1. Ga6AlSn [#123]: DFT-HSE06 (remark: doubtful) density of states within about 0.4 eV of the Fermi level 0.421 states/eV per atom